First-principles data

- cubic PtBaAs: GGA-PBE theoretical density 8.518 g/cc, avg. NN distance r_NN 2.759 Å, cell parameter a 6.823 Å, mean bond length between the As site and its 3 nearest neighbours 2.473 Å [experiment: a = 6.716 Å (SrSi2-type derivative)]
- rhombohedral PtFe (R-3m): GGA-PBEsol total magnetic moment per atom 1.6 μ_B/atom [experiment: PtFe (L1_0, P4/mmm): saturation moment per atom = 1.7 μB (approximate value, magnetometry)]
- trigonal CaPb2I6 (P3m1), (0001) plane strained biaxially by +1.5%: PBE+D3(BJ) hole eff. mass (directional harmonic avg.) 0.853 m₀, strain energy 1.523 meV per atom, average of the two in-plane principal stresses (tension taken as positive) 0.401 GPa
- AgInI2 (I4/mcm), +1% biaxial strain in the (110) plane: GGA-PBEsol average volume per atom 32 Å³ per atom